Computed values

| crystal | space group | case | functional | remark | result |
|---|---|---|---|---|---|
| Mo₃S₂Se₃Te | Cm | - | r2SCAN+D3(BJ)-ATM+SOC | - | ΔH_f -0.76 eV/atom |
| Sn₂SiN₄ | Imma | - | AM05 | - | electron effective mass m* 0.17 m_e |
| Ga3Al4BN8 | Cm | - | HSE12 | - | calculated largest energy gap near the Fermi level 4.763 eV; calculated energy separation between the highest filled and lowest empty states 4.763 eV |
| RuTaZr | - | slab model of the (110) surface, around 11 angstroms thick, outermost ruthenium swapped out for rhodium | GAM | - | WF 3.90 eV |
| BaNi₂V₂O₈ (barium nickel vanadate) | R3̄ | S_O (site 2 of 2), 1 out of 32 | r²SCAN | - | calculated largest energy gap near the Fermi level 1.885 eV; calculated energy separation between the highest filled and lowest empty states 1.885 eV |
| ScNiAlN | P4/nmm | - | SevenNet-0 (machine-learned potential) | doubtful: it relaxed to a cell whose proportions differ from the given one's by over 8% | average volume per atom 13.1 Å³/atom |
| PtCoIr₂ | P4mm | - | PET-OMat-S (machine-learned potential) | - | bulk elastic modulus 232 GPa |
| Ga₅AgCa₂ | P2₁/m | neutral V_Ag, relative to the pure elements, supercell of 32 atoms | HSE06 | doubtful: it includes the strain energy of another functional's geometry | formation energy E_f 0.79 eV |
| AlZn₂SrSi | I4mm | (100) face, 10.6 Å slab | HSE06 | - | calculated E_g 0.00 eV |
| Sn₂Te₃ | R3̄m | - | HSE06 | - | electronic DOS in a window of about ±0.4 eV centered on the Fermi energy 0.390 states/eV per atom |
| PbO₂ (lead dioxide) | Pnma | Nb_Pb, with 12.5% niobium | PBEsol | - | electronic DOS in a window of about ±0.4 eV centered on the Fermi energy 0.100 states/eV per atom |
| cubic Laves phase Rh₂Yb | - | neutral Rh_Yb, supercell of 24 atoms | PBEsol | - | spin polarization ratio near the Fermi energy -28.64 %; largest atomic spin magnetic moment 0.337 μB |
| Nb₁₂VTaZr₂ | Imm2 | - | r²SCAN | - | V–neighbour distance averaged over the 14 closest atoms 3.042 angstrom |
| Y3Zr3TaN8 | R-3m | Nb substituting for Zr, 1 in 12 | r²SCAN | doubtful | ΔE_sub 1.51 eV |
| ReSc₆O₁₂ | R3̄ | (112̄0) face, 9.2 Å slab | HSE06 | - | surface energy 1.19 J/m^2 |
| MgYAgAu | I4/mmm | - | MACE-MPA-0 (machine-learned potential) | - | ΔH_f -0.52 eV/atom |